Computed values

[r²SCAN] orthorhombic Hf3ScN in Pmn21, #31: total DOS at the Fermi energy calculated with SOC = 0.68 per eV per atom, cohesive energy including spin-orbit coupling = 6.18 eV per atom
[r²SCAN+rVV10] monoclinic AuBaGeTe3 in P21/m, #11: total DOS at the Fermi energy calculated with SOC = 0.55 per eV per atom
[r²SCAN] orthorhombic Zn5WTi6 in Cmmm, #65: total DOS at the Fermi energy calculated with SOC = 0.73 per eV per atom, cohesive energy including spin-orbit coupling = 3.78 eV per atom
[r²SCAN] monoclinic Pt5Pd2Fe5 in C2/m, #12: total DOS at the Fermi energy calculated with SOC = 0.59 per eV per atom
[r²SCAN] tetragonal ZnPt5V4 in P4/mmm, #123: total DOS at the Fermi energy calculated with SOC = 0.62 per eV per atom, cohesive energy including spin-orbit coupling = 5.20 eV per atom
[r²SCAN+rVV10] Ba2AgAu3Bi4 in P-4m2: total DOS at the Fermi energy calculated with SOC = 0.33 per eV per atom
[r²SCAN] PuRh3 in Pm-3m: total DOS at the Fermi energy calculated with SOC = 0.88 per eV per atom
[r²SCAN] WIr8 in I4/mmm: total DOS at the Fermi energy calculated with SOC = 0.69 per eV per atom, cohesive energy including spin-orbit coupling = 6.69 eV per atom
[r²SCAN] monoclinic Au2Ag4Sr3 in C2/m, #12: total DOS at the Fermi energy calculated with SOC = 0.34 per eV per atom
[r²SCAN] monoclinic AuPdCa2 in P21/m, #11: total DOS at the Fermi energy calculated with SOC = 0.36 per eV per atom
[r²SCAN] orthorhombic Pt5IrMn2 in Pbam, #55: total DOS at the Fermi energy calculated with SOC = 0.67 per eV per atom, cohesive energy including spin-orbit coupling = 5.25 eV per atom
[r²SCAN] CaPd6Sb4 in P-6m2: total DOS at the Fermi energy calculated with SOC = 0.39 per eV per atom
[r²SCAN] ζ-Fe2N-type ditungsten carbide: total DOS at the Fermi energy calculated with SOC = 0.44 per eV per atom, cohesive energy including spin-orbit coupling = 7.59 eV per atom; vs expt.: W2C (hexagonal): cohesive energy 8.44 eV per atom (atomization energy from thermochemical data at 298 K)
[r²SCAN+rVV10] rhombohedral Sn2AsTe in R-3m, #166: total DOS at the Fermi energy calculated with SOC = 0.54 per eV per atom
[r²SCAN] orthorhombic AuAg in Pmmn, #59: total DOS at the Fermi energy calculated with SOC = 0.28 per eV per atom
[r²SCAN] orthorhombic Sn2In3Mg3 in Pmmm, #47: total DOS at the Fermi energy calculated with SOC = 0.39 per eV per atom
[r²SCAN] cubic Bi6Rh7Ca4 in Im-3m, #229: total DOS at the Fermi energy calculated with SOC = 0.37 per eV per atom
[r²SCAN] Co5RhPt6 in Immm: total DOS at the Fermi energy calculated with SOC = 0.57 per eV per atom, cohesive energy including spin-orbit coupling = 5.06 eV per atom
[r²SCAN] tetragonal Ag2CuPt in P4mm, #99: total DOS at the Fermi energy calculated with SOC = 0.33 per eV per atom
[r²SCAN+rVV10] monoclinic La4AsPTe2 in P2/m, #10: total DOS at the Fermi energy calculated with SOC = 0.44 per eV per atom
[r²SCAN] orthorhombic Fe2HfSiC in Cmcm, #63: total DOS at the Fermi energy calculated with SOC = 0.34 per eV per atom, cohesive energy including spin-orbit coupling = 5.90 eV per atom
[r²SCAN] Rh3PtB2 in Pm: total DOS at the Fermi energy calculated with SOC = 0.61 per eV per atom, cohesive energy including spin-orbit coupling = 5.87 eV per atom
[r²SCAN] tetragonal Ga2Ir2Na in P4/mbm, #127: total DOS at the Fermi energy calculated with SOC = 0.25 per eV per atom
[r²SCAN] tetragonal Pt2RhNi in I4/mmm, #139: total DOS at the Fermi energy calculated with SOC = 1.19 per eV per atom, cohesive energy including spin-orbit coupling = 5.10 eV per atom
[r²SCAN] tetragonal GaAuV2 in P4/nmm, #129: total DOS at the Fermi energy calculated with SOC = 0.77 per eV per atom
[r²SCAN+rVV10] triclinic Ag2AsTeS4 in P1, #1: total DOS at the Fermi energy calculated with SOC = 0.24 per eV per atom
[r²SCAN] rhombohedral Zn9ZrHf2 in R-3m, #166: total DOS at the Fermi energy calculated with SOC = 0.49 per eV per atom, cohesive energy including spin-orbit coupling = 2.84 eV per atom
[r²SCAN] orthorhombic Pt3Ir2Rh3 in Immm, #71: total DOS at the Fermi energy calculated with SOC = 1.21 per eV per atom, cohesive energy including spin-orbit coupling = 5.51 eV per atom
[r²SCAN] tetragonal SnCeOS2 in P4/nmm, #129: total DOS at the Fermi energy calculated with SOC = 0.87 per eV per atom
[r²SCAN] tetragonal Bi2PdTi4 in I4/mcm, #140: total DOS at the Fermi energy calculated with SOC = 0.64 per eV per atom
[r²SCAN] tetragonal Sn2MgSc in I4/mmm, #139: total DOS at the Fermi energy calculated with SOC = 0.58 per eV per atom
[r²SCAN] TiSbS2 in R-3m: total DOS at the Fermi energy calculated with SOC = 0.47 per eV per atom